Simulation summary

PET-MAD-S 1.6 (machine-learned potential) predicts that ordered AlSb0.2P0.4As0.4 [P1] has a polycrystalline shear modulus in the Voigt-Reuss-Hill approximation of 39.94 GPa, a Young's modulus E in the Hill approximation of 99.92 GPa, a highest phonon frequency at q = 0 for the cell used in the calculation of 422.2 cm^-1 and a formation energy referenced to the Imm2 phases of Al5P3As2 and Al5Sb3As2 of 21.96 meV atom⁻¹.

rigid-ion Morse (force field) gives Ti2GeO6 [C2] (remark: doubtful) a polycrystalline shear modulus in the Voigt-Reuss-Hill approximation of 18.67 GPa, a Young's modulus E in the Hill approximation of 52.33 GPa, a highest phonon frequency at q = 0 for the cell used in the calculation of 1006 cm^-1, a formation energy referenced to the P3121 phases of GeO2 and TiO2 of 1.007 meV atom⁻¹, a Poisson's ratio (Voigt–Reuss–Hill average) of 0.402 and an isotropic aggregate V_P of 6.556 km s⁻¹.

PET-OMat-S (machine-learned potential) predicts that ordered TiTa0.5Nb0.5Ru4Al2 [I4/mmm] has a polycrystalline shear modulus in the Voigt-Reuss-Hill approximation of 99.76 GPa, a Young's modulus E in the Hill approximation of 259.1 GPa, a highest phonon frequency at q = 0 for the cell used in the calculation of 345.7 cm^-1 and a formation energy referenced to the P4/mmm phases of TiTaRu4Al2 and TiNbRu4Al2 of 0.026 meV atom⁻¹.

PET-OMAD-S (machine-learned potential) predicts that ordered KSn0.75Si2.25P3 [Pm] has a polycrystalline shear modulus in the Voigt-Reuss-Hill approximation of 15.82 GPa, a Young's modulus E in the Hill approximation of 35.98 GPa, a highest phonon frequency at q = 0 for the cell used in the calculation of 493.0 cm^-1, a formation energy referenced to the Pnma phases of KSn3P3 and KSi3P3 of 24.16 meV atom⁻¹, a Poisson's ratio (Voigt–Reuss–Hill average) of 0.138 and an isotropic aggregate V_P of 3.598 km s⁻¹.

PET-OMAD-S (machine-learned potential) gives GaAl2B5N8 [Pm] a polycrystalline shear modulus in the Voigt-Reuss-Hill approximation of 171.9 GPa, a Young's modulus E in the Hill approximation of 426.1 GPa, a Poisson's ratio (Voigt–Reuss–Hill average) of 0.239, an empirically predicted hardness H_V of 25.96 GPa, an isotropic aggregate V_P of 11.32 km s⁻¹ and a transverse sound velocity v_t of the polycrystalline aggregate of 6.625 km s⁻¹.

Stillinger-Weber (force field) predicts that Cd8SeSTe6 [Cm] has a polycrystalline shear modulus in the Voigt-Reuss-Hill approximation of 22.61 GPa, a Young's modulus E in the Hill approximation of 58.22 GPa, a highest phonon frequency at q = 0 for the cell used in the calculation of 328.9 cm^-1, a formation energy referenced to the Pm phases of Cd4SeTe3 and Cd4STe3 of 0.063 meV atom⁻¹, a Poisson's ratio (Voigt–Reuss–Hill average) of 0.288 and an isotropic aggregate V_P of 3.624 km s⁻¹.

SevenNet-0+D3(BJ) (machine-learned potential) predicts that BiSbSe2Te [C2/m] has a polycrystalline shear modulus in the Voigt-Reuss-Hill approximation of 14.17 GPa, a Young's modulus E in the Hill approximation of 38.42 GPa and a Poisson's ratio (Voigt–Reuss–Hill average) of 0.355.

PET-OMAD-S (machine-learned potential) gives ordered Ta0.75Nb0.25P [C2] a polycrystalline shear modulus in the Voigt-Reuss-Hill approximation of 105.2 GPa, a Young's modulus E in the Hill approximation of 267.6 GPa, a highest phonon frequency at q = 0 for the cell used in the calculation of 401.7 cm^-1 and a formation energy referenced to the I41md phases of NbP and TaP of -1.883 meV atom⁻¹.

GFN1-xTB (tight binding) gives Ga4AlP2As3 [Cm] a polycrystalline shear modulus in the Voigt-Reuss-Hill approximation of 32.57 GPa, a Young's modulus E in the Hill approximation of 82.78 GPa, a highest phonon frequency at q = 0 for the cell used in the calculation of 378.3 cm^-1, a Poisson's ratio (Voigt–Reuss–Hill average) of 0.271, an empirically predicted hardness H_V of 4.918 GPa and an isotropic aggregate V_P of 4.914 km s⁻¹.

MACE-MPA-0 (machine-learned potential) gives ordered Hf0.5Zr0.5Si0.5Ge0.5O4 [I-4] a polycrystalline shear modulus in the Voigt-Reuss-Hill approximation of 90.70 GPa, a Young's modulus E in the Hill approximation of 238.8 GPa, an elastic constant C11 of 389.3 GPa, an elastic constant C12 of 165.6 GPa, an elastic constant C13 of 142.2 GPa and an elastic constant C33 of 298.1 GPa.

DFT (PBEsol) gives Ca4InAuN2 [Amm2] (remark: doubtful: differences from other cells or methods may come from unequal k-meshes, smearings or other settings) a polycrystalline shear modulus in the Voigt-Reuss-Hill approximation of 26.89 GPa, a Young's modulus E in the Hill approximation of 69.22 GPa, a Poisson's ratio (Voigt–Reuss–Hill average) of 0.287, an isotropic aggregate V_P of 4.202 km s⁻¹, a transverse sound velocity v_t of the polycrystalline aggregate of 2.297 km s⁻¹ and a Debye temperature Θ_D from the average sound velocity of 279.2 K.

SevenNet-0+D3(BJ) (machine-learned potential) predicts that YScGeSiO7 [P1] has a polycrystalline shear modulus in the Voigt-Reuss-Hill approximation of 49.48 GPa, a Young's modulus E in the Hill approximation of 131.4 GPa, a highest phonon frequency at q = 0 for the cell used in the calculation of 941.0 cm^-1, a formation energy referenced to the Cm phases of Y2GeSiO7 and Sc2GeSiO7 of -5.540 meV atom⁻¹, a Poisson's ratio (Voigt–Reuss–Hill average) of 0.328 and an isotropic aggregate V_P of 6.866 km s⁻¹.

PET-OMAD-S (machine-learned potential) predicts that Zr3MoC4 [C2/m] has a polycrystalline shear modulus in the Voigt-Reuss-Hill approximation of 152.3 GPa, a Young's modulus E in the Hill approximation of 376.4 GPa, a Poisson's ratio (Voigt–Reuss–Hill average) of 0.235, an isotropic aggregate V_P of 7.784 km s⁻¹, a transverse sound velocity v_t of the polycrystalline aggregate of 4.579 km s⁻¹ and a Debye temperature Θ_D from the average sound velocity of 661.2 K.

PET-OMat-S (machine-learned potential) gives MgHgSeTe [Cm] a polycrystalline shear modulus in the Voigt-Reuss-Hill approximation of 13.80 GPa and a Young's modulus E in the Hill approximation of 36.89 GPa.

PET-OMat-S+D3(BJ) (machine-learned potential) gives Ag4AlGa3Se4Te4 [C2] a polycrystalline shear modulus in the Voigt-Reuss-Hill approximation of 13.00 GPa, a Young's modulus E in the Hill approximation of 35.87 GPa, a highest phonon frequency at q = 0 for the cell used in the calculation of 346.3 cm^-1 and a formation energy referenced to the I212121 phases of AgAlSeTe and AgGaSeTe of 0.271 meV atom⁻¹.

MACE-MPA-0 (machine-learned potential) gives CuAg3I4 [P-43m] a polycrystalline shear modulus in the Voigt-Reuss-Hill approximation of 7.18 GPa, a Young's modulus E in the Hill approximation of 19.90 GPa, a highest phonon frequency at q = 0 for the cell used in the calculation of 115.8 cm^-1 and a formation energy referenced to the F-43m phases of CuI and AgI of 4.071 meV atom⁻¹.